Calculated properties

ordered Mg₀.₄Zn₀.₆O (Imm2, #44) by DFT (LDA) (remark: doubtful: it includes the strain energy of another functional's geometry) => E_f -2.23 eV/atom